Relaxed structures from a DFT study of one Hf atom on free-standing monolayer h-BN with a Stone-Wales defect

They can include metastable forms and reference structures, such as a clean host or a free molecule. Learned potentials proposed many of the starting structures, and made any amorphous part.

A slab (B36HfN36, net moment 2 μB), relaxed in r2SCAN+rVV10:
73
Lattice="14.9964 0 0 -7.4982 12.9873 0 0 0 14" pbc="T T F"
N 4.351 6.142 5.749
N 3.109 3.987 5.85
B 4.357 4.7 5.796
N 6.853 6.133 5.825
N 1.849 6.152 5.768
B 0.597 6.872 5.822
B 3.101 6.869 5.769
B 5.601 6.857 5.81
N 3.095 8.31 5.843
N 5.605 3.971 5.853
N 8.107 3.969 5.945
B 1.857 4.712 5.856
B 6.855 4.69 5.859
N -3.148 6.139 5.922
N 9.354 6.13 5.909
N -0.653 6.151 5.863
B -1.904 6.872 5.905
B 8.102 6.853 5.901
B 10.6 6.858 5.936
N 0.591 8.315 5.864
N 5.592 8.294 5.917
B 1.844 9.03 5.899
N 6.855 1.81 6.024
B 5.603 2.53 5.986
B 8.108 2.528 6.026
N 0.614 4.002 6.01
B -0.644 4.709 5.97
B 9.357 4.686 5.963
B 11.852 4.698 6.005
N -4.398 8.299 6.014
N -1.912 8.319 5.958
N 8.097 8.291 6.023
B -0.66 9.035 5.953
B 4.345 9.021 5.979
N -0.666 10.476 6.033
N 1.842 10.47 6.003
B 0.589 11.192 6.029
B 6.839 0.369 6.077
B 9.341 0.363 6.132
N 4.357 1.817 6.125
N 9.36 1.808 6.139
B 3.118 2.565 6.095
N -1.896 3.987 6.067
N 10.609 3.963 6.067
B -3.162 9.042 6.074
B 6.833 8.995 6.118
B 9.352 9.001 6.15
B 3.091 11.179 6.15
N 0.591 12.634 6.064
B 10.614 2.524 6.217
N 4.339 10.447 6.209
N -3.174 10.485 6.245
B -1.916 11.196 6.156
N -1.911 12.638 6.167
N 3.082 12.624 6.229
B 4.343 0.375 6.306
N 1.898 1.894 6.428
B 0.634 2.603 6.39
B 13.124 2.577 6.392
B 11.814 0.326 6.527
N 11.87 1.802 6.458
N -5.645 10.401 6.513
N 6.818 10.377 6.528
B -4.418 11.202 6.523
B 5.56 11.132 6.598
N -0.612 1.972 6.72
N -4.386 12.666 6.667
B 8.086 10.898 6.987
N 5.452 12.536 6.96
B 2.041 0.608 7.078
N 1.095 0.365 8.147
B -6.987 12.111 8.085
Hf 14.006 0.706 8.251

A slab (B36HfN36, net moment 2 μB), relaxed in r2SCAN+rVV10:
73
Lattice="14.9964 0 0 -7.4982 12.9873 0 0 0 14" pbc="T T F"
N 9.35 6.149 5.688
B 8.092 6.854 5.686
B 10.602 6.888 5.744
N 8.106 8.291 5.713
B 9.335 4.713 5.818
N 6.832 6.133 5.757
N -3.142 6.183 5.809
N -4.38 8.33 5.82
N 8.087 3.979 5.918
N 10.587 4.011 5.91
B 6.829 4.694 5.894
B 11.84 4.745 5.895
B 5.575 6.849 5.883
B -1.896 6.916 5.936
B 9.36 9.018 5.892
N -1.908 4.048 6.049
N 4.33 6.142 5.988
N -0.645 6.199 6.005
N 5.571 8.282 5.983
N -1.894 8.36 6.044
B 6.841 8.944 5.957
B 8.084 2.547 6.133
N 5.58 3.975 6.056
B 4.33 4.702 6.066
B -0.648 4.756 6.084
N 1.847 6.181 6.095
B 0.607 6.916 6.098
B 3.099 6.893 6.091
B -3.153 9.074 6.054
N 9.343 1.839 6.244
B 10.571 2.592 6.158
N 0.59 4.03 6.245
N 3.083 3.997 6.2
B 1.842 4.736 6.166
N 3.11 8.336 6.233
N 0.614 8.359 6.208
B -0.642 9.073 6.211
N 6.835 1.829 6.274
B 5.574 2.541 6.256
B 4.37 9.035 6.325
B 1.872 9.071 6.335
N -5.626 10.404 6.311
N -3.163 10.507 6.318
B 6.84 0.391 6.408
N 11.814 1.918 6.425
B 3.076 2.571 6.444
B 13.081 2.654 6.395
N 6.87 10.267 6.432
N -0.636 10.509 6.362
B -1.902 11.22 6.404
B 9.371 0.401 6.456
N 4.324 1.831 6.464
N 1.898 10.513 6.514
B -4.428 11.206 6.53
B 0.628 11.224 6.457
N -1.92 12.661 6.491
N 0.613 12.668 6.457
B 4.306 0.383 6.6
B 0.572 2.62 6.612
N 1.837 1.901 6.744
B 3.17 11.218 6.716
N 3.146 12.693 6.697
N -0.715 2.005 6.818
N 4.409 10.432 6.792
B 8.122 10.807 6.837
N -4.453 12.65 6.847
B 11.834 0.539 6.861
B 1.883 0.53 7.245
B 5.763 10.856 7.172
B 7.723 11.889 7.986
N 0.795 0.182 8.142
Hf 13.747 0.705 8.314
N 6.25 11.712 8.256

A slab (B36HfN36, net moment 2 μB), relaxed in r2SCAN+rVV10:
73
Lattice="14.9964 0 0 -7.4982 12.9873 0 0 0 14" pbc="T T F"
Hf 14.004 0.696 5.747
N 1.096 0.359 5.845
B -6.986 12.105 5.925
B 2.041 0.603 6.916
B 8.085 10.895 7.026
N 5.45 12.531 7.044
N -0.613 1.968 7.272
N -4.387 12.662 7.331
B 5.559 11.129 7.411
B 11.813 0.323 7.476
N 11.868 1.798 7.542
N -5.646 10.398 7.498
N 6.817 10.375 7.485
B -4.418 11.198 7.482
N 1.897 1.891 7.563
B 0.633 2.601 7.6
B 13.123 2.574 7.603
B 4.342 0.372 7.691
B 10.613 2.521 7.784
N 4.338 10.444 7.8
N -3.175 10.482 7.76
B -1.917 11.193 7.847
N -1.912 12.635 7.834
N 3.081 12.621 7.776
B 6.838 0.366 7.924
B 9.34 0.36 7.872
N 4.356 1.815 7.869
N 9.359 1.805 7.863
B 3.118 2.562 7.896
N -1.897 3.984 7.926
N 10.608 3.96 7.934
B -3.163 9.038 7.931
B 6.832 8.993 7.896
B 9.351 8.998 7.862
B 3.09 11.176 7.858
N 0.59 12.631 7.94
N 6.854 1.807 7.975
B 5.602 2.528 8.011
B 8.107 2.525 7.975
N 0.613 3.999 7.979
B -0.645 4.706 8.022
B 9.356 4.683 8.041
B 11.851 4.695 7.993
N -4.398 8.296 7.995
N -1.913 8.316 8.044
N 8.096 8.289 7.99
B 4.344 9.018 8.031
N -0.667 10.473 7.971
N 1.841 10.467 8.004
B 0.588 11.189 7.976
N 3.107 3.984 8.141
N 5.604 3.968 8.145
N 8.105 3.965 8.058
B 1.856 4.708 8.135
B 6.854 4.687 8.143
N -3.149 6.136 8.079
N -0.654 6.148 8.132
N 9.353 6.127 8.098
B -1.905 6.869 8.094
B 8.101 6.85 8.108
B 10.599 6.855 8.07
N 0.59 8.312 8.137
N 5.591 8.291 8.094
B -0.661 9.032 8.05
B 1.843 9.027 8.106
B 4.356 4.696 8.2
N 1.848 6.149 8.228
N 6.852 6.13 8.182
B 0.596 6.868 8.175
B 3.099 6.865 8.232
B 5.599 6.854 8.197
N 3.094 8.307 8.163
N 4.35 6.139 8.253

A slab (B36HfN36), relaxed in r2SCAN+rVV10:
73
Lattice="14.9964 0 0 -7.4982 12.9873 0 0 0 14" pbc="T T F"
Hf 0.616 1.082 5.912
B 1.9 0.346 8.009
B 14.344 0.346 8.017
B 4.382 0.357 8.048
B 6.875 0.361 8.041
B 9.369 0.361 8.047
N -0.622 1.802 8.009
N 1.87 1.802 8.002
N 4.373 1.804 8.018
N 6.873 1.804 8.029
N 9.371 1.804 8.035
N 11.871 1.804 8.031
B 3.134 2.532 7.999
B 5.625 2.526 8.017
B 8.122 2.526 8.025
B 10.619 2.526 8.027
B 13.11 2.532 8.009
B 0.624 2.556 8.012
N -1.875 3.969 8.028
N 3.123 3.969 8.018
N 5.623 3.969 8.01
N 8.122 3.969 8.017
N 10.621 3.969 8.02
B 1.875 4.7 8.05
B 4.375 4.692 8.016
B 6.873 4.69 8.012
B 9.371 4.691 8.017
B 11.869 4.692 8.026
N -3.126 6.133 8.035
N 4.374 6.133 8.027
N 6.873 6.133 8.015
N 9.372 6.133 8.018
B -1.877 6.857 8.045
B 3.125 6.857 8.04
B 5.623 6.854 8.023
B 8.122 6.854 8.015
B 10.621 6.854 8.027
N -4.375 8.297 8.033
N -1.875 8.298 8.048
N 3.123 8.298 8.046
N 5.623 8.297 8.031
N 8.122 8.298 8.017
B -3.124 9.017 8.043
B 4.372 9.017 8.044
B 6.872 9.017 8.023
B 9.372 9.017 8.022
N -5.624 10.462 8.024
N 6.872 10.462 8.027
B 8.122 11.171 8.006
N -6.874 12.631 8.007
N 0.624 12.627 8.048
B 11.863 0.357 8.06
N 0.624 3.989 8.08
B -0.627 4.7 8.054
N -0.627 6.138 8.057
N 1.875 6.138 8.053
B 0.624 6.858 8.056
N 0.624 8.299 8.056
B -0.626 9.019 8.053
B 1.873 9.019 8.054
N -3.122 10.458 8.055
N -0.625 10.462 8.056
N 1.873 10.462 8.058
N 4.369 10.458 8.06
B -4.367 11.178 8.051
B -1.873 11.182 8.055
B 0.624 11.184 8.054
B 3.121 11.182 8.061
B 5.615 11.178 8.058
N -4.357 12.617 8.077
N -1.87 12.626 8.053
N 3.118 12.626 8.062
N 5.605 12.617 8.088

A slab (B36HfN36, net moment 2 μB), relaxed in r2SCAN+rVV10:
73
Lattice="14.9964 0 0 -7.4982 12.9873 0 0 0 14" pbc="T T F"
B 4.361 4.702 5.804
N 4.348 6.142 5.758
N 1.843 6.156 5.845
B 3.093 6.864 5.799
B 5.6 6.852 5.806
N 3.078 8.301 5.839
N 3.111 3.99 5.852
N 5.612 3.979 5.85
N 8.113 3.977 5.949
B 1.859 4.721 5.909
B 6.864 4.697 5.872
N 6.857 6.141 5.85
B 0.588 6.876 5.93
N 5.586 8.291 5.863
B 1.829 9.03 5.927
B 4.325 9.004 5.918
N 6.863 1.818 6.02
B 5.618 2.542 5.987
B 8.119 2.534 6.007
N 0.616 4.021 6.041
B -0.651 4.719 6.043
B 9.365 4.695 6.002
N 9.354 6.143 6.013
N -0.661 6.163 5.997
B 8.104 6.861 5.98
N 0.578 8.318 5.955
N 1.824 10.47 5.997
B 6.853 0.377 6.089
B 9.353 0.367 6.097
N 4.37 1.83 6.125
N 9.366 1.81 6.075
B 10.628 2.522 6.109
B 3.132 2.567 6.062
N -1.889 3.985 6.105
N 10.613 3.971 6.063
B 11.858 4.702 6.082
N -3.153 6.153 6.075
B -1.912 6.884 6.063
B 10.595 6.875 6.084
N -1.923 8.331 6.114
N 8.092 8.301 6.112
B -0.67 9.042 6.066
B 6.823 8.985 6.09
N 4.304 10.429 6.078
N -0.677 10.483 6.112
B 0.579 11.197 6.06
B 3.073 11.184 6.077
N 0.598 12.639 6.07
Hf 7.526 12.867 6.068
N 11.878 1.795 6.191
N -0.594 1.857 6.163
B 13.14 2.525 6.161
B 0.615 2.597 6.205
N -4.413 8.323 6.177
B -3.172 9.056 6.226
B -1.923 11.208 6.235
N -1.898 12.649 6.198
N 3.096 12.624 6.159
B 11.861 0.345 6.271
B 4.372 0.393 6.336
N 1.895 1.873 6.325
B 9.335 9.039 6.288
B 5.523 11.123 6.34
N 6.786 10.39 6.416
N -3.188 10.505 6.357
N 5.558 12.547 6.424
N -5.687 10.461 6.623
B -4.431 11.228 6.624
N -4.35 12.702 6.727
B 2.076 0.655 7.125
B 7.949 10.845 7.194
N 1.031 0.271 7.982
B -6.906 12.007 8.242

A slab (B36HfN36), relaxed in r2SCAN+rVV10:
73
Lattice="14.9964 0 0 -7.4982 12.9873 0 0 0 14" pbc="T T F"
N 1.269 0.274 5.631
B -6.926 12.255 6.092
B 2.093 0.568 6.763
B 8.02 11.002 7.139
N -4.357 12.654 7.274
N -5.651 10.42 7.381
B -4.407 11.191 7.376
N 1.866 1.827 7.521
B 4.361 0.362 7.645
B 0.614 2.595 7.623
N -3.167 10.472 7.62
N 0.613 4.018 7.746
B -3.161 9.029 7.738
B 9.348 9.004 7.679
N 4.353 1.805 7.789
N -0.614 1.891 7.772
B 3.11 2.536 7.786
N -1.903 3.984 7.845
B -0.654 4.71 7.821
N -4.403 8.294 7.774
N -1.913 8.308 7.837
N 8.094 8.289 7.847
N 6.82 10.436 7.778
B -1.915 11.185 7.76
N -1.905 12.626 7.805
B 6.84 0.359 7.927
B 5.6 2.523 7.935
B 13.107 2.54 7.871
N 3.098 3.969 7.94
B 1.858 4.712 7.878
B 11.843 4.696 7.9
N -3.155 6.138 7.883
N -0.658 6.149 7.88
N 9.346 6.128 7.935
B 8.097 6.847 7.949
B -1.91 6.866 7.868
B 0.592 6.862 7.932
B 10.592 6.854 7.872
B -0.663 9.024 7.889
B 6.84 8.995 7.931
N -0.668 10.465 7.883
B 9.336 0.357 8.022
N 6.847 1.801 7.967
N 9.35 1.8 8.02
N 11.862 1.796 7.99
B 8.1 2.521 8.007
B 10.607 2.518 7.992
N 5.598 3.963 8.022
N 8.099 3.964 8.017
N 10.6 3.964 7.958
B 4.349 4.685 8.02
B 6.849 4.683 8.035
B 9.349 4.684 7.976
N 1.847 6.144 7.966
N 6.849 6.127 8.041
B 3.094 6.85 8.042
N 0.586 8.302 7.96
B 1.835 9.016 8.024
N 4.314 10.426 8.049
N 1.828 10.457 8.039
B 5.55 11.137 7.976
B 0.581 11.182 7.973
N 0.587 12.624 7.986
B 11.835 0.347 8.06
N 4.345 6.126 8.069
B 5.597 6.842 8.071
N 3.083 8.287 8.067
N 5.593 8.284 8.075
B 4.332 8.993 8.066
B 3.077 11.173 8.059
N 3.082 12.619 8.051
N 5.544 12.557 8.127
Hf 14.934 0.085 8.369

A slab (B36HfN36), relaxed in r2SCAN+rVV10:
73
Lattice="14.9964 0 0 -7.4982 12.9873 0 0 0 14" pbc="T T F"
B 6.84 8.922 5.432
N 6.817 10.345 5.367
N 5.589 8.227 5.519
N 8.112 8.252 5.512
B 8.119 6.812 5.646
B 4.353 8.977 5.616
B 9.338 9.023 5.633
B 8.002 11.113 5.596
N 6.866 6.088 5.697
B 5.605 6.798 5.651
N -4.406 8.308 5.736
N 3.102 8.28 5.704
N 4.355 10.421 5.694
N -5.691 10.484 5.715
B 5.611 11.1 5.678
N -3.141 6.148 5.836
N 4.355 6.098 5.766
N 9.371 6.103 5.758
B 3.11 6.839 5.763
B -1.897 6.88 5.849
B 10.603 6.859 5.765
N -1.907 8.326 5.844
N 0.605 8.315 5.832
B -3.166 9.045 5.845
B 1.863 9.023 5.807
B 4.366 4.669 5.944
B 6.875 4.655 5.874
B 9.383 4.661 5.903
N 1.859 6.139 5.854
N -0.641 6.163 5.899
B 0.611 6.873 5.853
B -0.649 9.038 5.886
N 1.874 10.466 5.902
B 3.141 11.171 5.905
N 5.619 3.945 5.987
N 8.132 3.939 5.952
N 10.639 3.946 6.017
B 1.871 4.711 6.037
B 11.864 4.71 5.967
N -3.187 10.49 5.983
N -0.65 10.478 5.982
B -4.461 11.209 6.049
B 0.62 11.184 6.004
B 6.876 0.349 6.141
B 9.431 0.338 6.119
N 6.88 1.79 6.13
N 9.412 1.782 6.126
B 5.619 2.509 6.133
B 8.145 2.499 6.071
N -1.884 4.02 6.115
N 3.114 3.973 6.1
B -0.632 4.735 6.075
B -1.914 11.192 6.059
N 5.785 12.491 6.106
N 0.649 12.622 6.1
N 3.215 12.61 6.088
B 12.022 0.311 6.22
B 10.671 2.496 6.151
N 0.624 4.023 6.201
N -1.901 12.631 6.166
B 4.333 0.358 6.286
N 4.356 1.805 6.28
N 11.948 1.783 6.328
B 3.114 2.551 6.331
B 7.292 12.456 6.328
N -4.449 12.635 6.395
B 13.123 2.631 6.495
N 1.867 1.875 6.652
B 0.621 2.66 6.662
B 1.881 0.425 6.821
N -0.664 2.132 7.082
N -6.852 12.868 7.423
Hf 14.456 0.902 8.633

A slab (B36HfN36), relaxed in r2SCAN+rVV10:
73
Lattice="14.9964 0 0 -7.4982 12.9873 0 0 0 14" pbc="T T F"
N -0.627 1.844 5.918
B 0.623 2.555 5.942
B 13.118 2.555 5.942
N -1.879 3.993 5.933
N 0.624 3.993 5.933
B -0.627 4.713 5.928
B 1.873 4.712 5.946
B 11.868 4.712 5.946
N -3.127 6.153 5.936
N -0.627 6.154 5.923
N 1.872 6.153 5.936
B -1.877 6.875 5.926
B 0.622 6.875 5.927
B 3.121 6.872 5.944
B 10.621 6.872 5.944
N -4.373 8.314 5.93
N -1.876 8.317 5.922
N 0.621 8.317 5.922
N 3.118 8.314 5.93
B -3.124 9.037 5.926
B -0.627 9.039 5.926
B 1.869 9.037 5.926
B 4.364 9.033 5.938
B 9.378 9.033 5.938
N -5.609 10.472 5.913
N -3.122 10.481 5.93
N -0.627 10.482 5.936
N 1.867 10.481 5.931
N 4.354 10.472 5.914
B -4.368 11.2 5.939
B -1.875 11.204 5.944
B 0.62 11.204 5.944
B 3.113 11.2 5.939
B 1.883 0.387 5.994
B 4.374 0.382 5.974
B 6.871 0.382 5.97
B 9.368 0.382 5.974
B 11.859 0.387 5.994
B 14.369 0.411 5.989
N 1.872 1.825 5.974
N 4.372 1.824 5.982
N 6.871 1.824 5.982
N 9.37 1.824 5.982
N 11.87 1.825 5.974
B 3.123 2.547 5.975
B 5.622 2.546 5.984
B 8.12 2.546 5.984
B 10.618 2.547 5.975
N 3.122 3.989 5.962
N 5.621 3.988 5.982
N 8.12 3.988 5.982
N 10.619 3.989 5.962
B 4.372 4.71 5.97
B 6.871 4.709 5.983
B 9.37 4.71 5.97
N 4.372 6.152 5.961
N 6.871 6.153 5.98
N 9.37 6.152 5.96
B 5.621 6.872 5.973
B 8.121 6.872 5.972
N 5.62 8.317 5.97
N 8.121 8.317 5.97
B 6.871 9.026 5.991
N 6.871 10.487 5.992
B 5.595 11.188 5.986
B 8.147 11.188 5.985
N -6.88 12.644 5.994
N -4.376 12.646 5.972
N -1.877 12.647 5.961
N 0.622 12.647 5.962
N 3.121 12.646 5.972
N 5.625 12.644 5.994
Hf 6.871 11.922 8.087

A slab (B36HfN36, net moment 2 μB), relaxed in r2SCAN+rVV10:
73
Lattice="14.9964 0 0 -7.4982 12.9873 0 0 0 14" pbc="T T F"
Hf 7.168 12.57 5.749
N 5.59 8.221 7.004
B 6.849 8.907 7.012
N 6.791 10.33 7.021
N 4.284 10.385 7.022
B 4.327 8.953 7.062
B 5.537 11.021 7.131
N 8.123 8.258 7.202
B 5.636 6.818 7.286
B 8.157 6.822 7.321
N 3.084 8.287 7.283
N 1.829 10.477 7.346
B 3.093 11.16 7.259
N 6.903 6.108 7.355
B 1.842 9.036 7.397
B 9.336 9.037 7.418
N 3.178 12.601 7.429
B 9.416 0.348 7.537
B 11.974 0.281 7.538
B 9.446 4.665 7.55
N 9.414 6.11 7.461
B 10.642 6.862 7.541
N -4.399 8.318 7.523
B 0.586 11.209 7.492
N 5.689 12.408 7.526
N 0.299 0.653 7.574
N 12.026 1.736 7.644
N 9.459 1.787 7.615
B 8.195 2.517 7.649
B 10.741 2.483 7.627
N 10.711 3.935 7.622
N 8.189 3.956 7.588
B 6.93 4.685 7.57
N 4.395 6.158 7.558
B 3.136 6.887 7.568
N 0.594 8.349 7.594
B -3.18 9.083 7.615
B -0.667 9.073 7.61
N -5.726 10.479 7.575
N -3.222 10.543 7.643
N -0.683 10.516 7.567
B 7.915 11.085 7.602
B -1.949 11.24 7.639
N 0.627 12.648 7.557
B 6.863 0.384 7.674
N 6.921 1.822 7.728
B 13.288 2.484 7.746
B 11.948 4.679 7.707
N -3.098 6.138 7.675
B -1.882 6.911 7.733
N -1.916 8.358 7.666
B -4.514 11.262 7.665
N -1.932 12.685 7.709
B 4.303 0.431 7.832
N -0.33 1.952 7.792
B 5.682 2.559 7.842
N -1.779 3.958 7.837
N 5.68 4 7.775
B 4.442 4.758 7.843
B 0.625 6.925 7.789
N -4.535 12.75 7.768
B 1.803 0.687 7.866
N -0.625 6.21 7.87
N 1.901 6.232 7.874
N 4.418 1.872 7.983
B -0.588 4.777 7.993
B 7.134 12.441 8.047
B 1.948 4.834 8.135
B 3.243 2.675 8.179
B 0.77 2.766 8.154
N 3.211 4.106 8.159
N 0.688 4.16 8.25
N 1.992 2.028 8.251
